We ran r²SCAN on Ti-site Hf in anatase (TiO2) (remark: this charge state isn't settled) and found that its nearest-neighbour Hf–O distance, charge state +2 is 1.96 Å and its Hf off-site displacement, q = +2 is 0.06 Å.
We ran HSE06 on Al-site Hf in α-Al2O3 in R-3c, #167 and found that its nearest-neighbour Hf–O distance, charge state +1 is 1.98 Å, its Hf off-site displacement, q = +1 is 0.12 Å, its nearest-neighbour Hf–O distance, charge state 0 is 2.01 Å, its Hf off-site displacement, q = 0 is 0.16 Å, its nearest-neighbour Hf–O distance, charge state -1 is 2.02 Å and its Hf off-site displacement, q = -1 is 0.26 Å.
We ran DD-RSH-CAM on Hf on Ti's site in Pb2ZrTiO6 in R3m and found that its nearest-neighbour Hf–O distance, charge state +2 is 1.95 Å, its Hf off-site displacement, q = +2 is 0.36 Å, its nearest-neighbour Hf–O distance, charge state +1 is 2.02 Å, its Hf off-site displacement, q = +1 is 0.09 Å, its nearest-neighbour Hf–O distance, charge state 0 is 2.03 Å and its Hf off-site displacement, q = 0 is 0.06 Å.
We ran r²SCAN on In-site Hf in zinc indium gallium oxide ZnInGaO4 in R3m, #160 and found that its nearest-neighbour Hf–O distance, charge state +1 is 2.09 Å and its Hf off-site displacement, q = +1 is 0.23 Å.